DFT results

MACE-MPA-0 (machine-learned potential) predicts that trigonal HgCdMg₂Se₄ (P3m1) has a formation enthalpy of -0.84 eV atom⁻¹.
BEEF-vdW predicts that orthorhombic SrGeOSe₂ (100) (P2₁2₁2₁) (7.0 Å thick) has an electron affinity χ of 3.53 eV.